Computed values

r2SCAN+SOC gives CsAu<sub>3</sub>Se<sub>2</sub> in P-3m1 a undoped conductivity over relaxation time (900 K) of 9.8e-05 ×10¹⁸ per Ω m s.

r2SCAN+SOC gives CdAlAsSe in R3m a undoped conductivity over relaxation time (900 K) of 0.00025 ×10¹⁸ per Ω m s.